Q: What does RPBE give for Zr diffusion along the coincidence interface of Cu(111) with Ru(0001) (13:12 coincidence cell, rotation angle 16.1°, Ru strained by -2.7% and -2.7%) (remark: the same calculation in r2SCAN missed its lab check; an idealized interface)?
A: The energy penalty for substitutional occupancy by Zr relative to its most stable state there is 0.00 eV and the energy of the Zr–vacancy pair on the Cu lattice sites above the Zr ground-state configuration there is 0.51 eV.